orthorhombic Al2Ti [Cmmm, orthorhombic], (100) facet by r2SCAN → work function 4.24 eV
La2Os [Pnma], (001) surface by r2SCAN → work function 2.41 eV
hexagonal Ge3PtTb2 [P6/mmm, hexagonal], (20-21) facet by r2SCAN → work function 3.83 eV
Cr5Ga [P-3m1], (0001) surface by r2SCAN → work function 4.31 eV
rhombohedral Al3NiZr2 [R-3m, rhombohedral], (11-20) facet by r2SCAN → work function 4.17 eV
Y4Mg3Tl [R-3m], (10-10) surface by r2SCAN → work function 3.27 eV
monoclinic O2Ti5 [C2/c, monoclinic], (112) facet by r2SCAN → work function 3.87 eV
rhombohedral N4TiZr3 [R-3m, rhombohedral], (01-15) facet by r2SCAN → work function 2.72 eV